DFT results

* PCl3 adsorbed on α-quartz SiO2(0001) with 9.7 geminal silanols per nm², coverage 0.70 per nm², intact: r2SCAN+rVV10 (remark: this method missed its lab check) binding energy to the surface (negative if bound) -0.36 eV
* AlBr3 adsorbed on hydroxylated α-Al2O3(0001), with 15.3 bridging OH per nm², coverage 0.73 per nm², intact: rev-vdW-DF2//r2SCAN+rVV10 (remark: not checked against measurements; counts from the monomer, though the vapour can be largely dimers) binding energy to the surface (negative if bound) -2.70 eV
* acetic acid adsorbed on Si(111), with one Cl on each top Si atom, 0.87 intact molecules per nm²: HSE06-D3//r2SCAN+rVV10 (remark: not checked against measurements) binding energy to the surface (negative if bound) -0.24 eV
* AlMe2Cl adsorbed on bare amorphous HfO2, 0.84 intact molecules per nm²: rev-vdW-DF2//r2SCAN+rVV10 (remark: not checked against measurements; one small patch, and a learned potential made the glass; counts from the monomer, though the vapour can be largely dimers) binding energy to the surface (negative if bound) -2.89 eV